Simulation summary

magnesium orthogermanate in P-3m1, no. 164 was studied in PBE+U, where its electron band mass equals 0.37 m_e.

Ga5P2Bi3 in Imm2, no. 44 ((100) in-plane biaxial strain of -3%) was studied in GGA-PBE (remark: doubtful: the k-mesh, or the interpolation on it, may be too coarse), where its average DOS within approximately ±0.2 eV of the Fermi level equals 0.071 states/eV per atom.

Within MACE-MPA-0+D3(BJ) (machine-learned potential), ordered Mg0.25Cd0.5Zn0.25Te in Cm, no. 8 (+4.5% [100]/[010] shear strain) is found to have a ΔE vs. the undeformed cell of 1.738 meV atom⁻¹ and a shear component of the stress tensor of 0.380 GPa.

FeCoB2 in Pmc21, no. 26 ((001) in-plane biaxial strain of -1.2%) was studied in GGA-PBEsol, where its cell parameter a equals 2.969 Å, its cell parameter along the b axis equals 3.862 Å, its c equals 5.267 Å, its calculated density equals 7.499 g/cc, its average nearest-neighbour interatomic distance equals 1.934 Å and its shortest Fe–X distance (X in the first shell) equals 2.061 Å.

Within Stillinger-Weber (force field), ordered Cd0.5Hg0.5Se in P3m1, no. 156 (under uniaxial strain of -1.2% in the [1-100] direction) is found to have a lowest zone-centre optic mode frequency (negative when imaginary) of 58.56 1/cm.

Nb2MoN3 in P-6m2, no. 187 (cell parameters taken from W2MoN3) was studied in GGA-PBEsol, where its ρ0λ along c equals 14.28 10⁻¹⁶ Ω m².

Y2CdP2Br2 in R3m, no. 160 ((0001) in-plane biaxial strain of -0.75%) was studied in HSE, where its calculated min. direct gap equals 1.230 eV.

ZrSi3C2Ge2 in P3m1, no. 156 was studied in PET-MAD-S 1.6 (machine-learned potential), where its E_f equals 0.14 eV/atom.

Within optB86b-vdW, titanium monosilicide in Cmmm, no. 65 ((010) in-plane biaxial strain of +1%) is found to have an average volume per atom of 14.5 Å³ per atom.

Within PET-OMat-S (machine-learned potential), Re3Fe3Pt2 in Amm2, no. 38 is found to have an average volume per atom of 13.7 Å³ per atom.

SrAlSn in P63/mmc (on the lattice of SrGaSn) was studied in GGA-PBEsol (remark: without LO-TO splitting), where its top zone-centre optical mode equals 298 1/cm.

MgCd2Te3 in P3m1, no. 156 ((0001) in-plane biaxial strain of +1%) was studied in GGA-PBEsol, where its lowest zone-centre optic mode frequency (negative when imaginary) equals 24.35 1/cm.